First-principles data

compound  symmetry  case  theory  work function [eV]
Nb3MoO8  Cm  (100) surface, ending in half a plane of O over O and Nb  r²SCAN  5.66